Computed values

According to r2SCAN+U, CaFeTi(PO4)3 (R3c) has a Ti-site Vzz of -0.146 ×10²¹ V/m², a titanium electric field gradient (EFG) asymmetry parameter of 0.00, a modulus of the titanium nuclear quadrupole coupling e²Qq/h of 0.871 MHz, a highest pure quadrupole resonance frequency of titanium of 0.187 MHz, a P-site Vzz of 1.78 ×10²¹ V/m² and a phosphorus electric field gradient (EFG) asymmetry parameter of 0.83.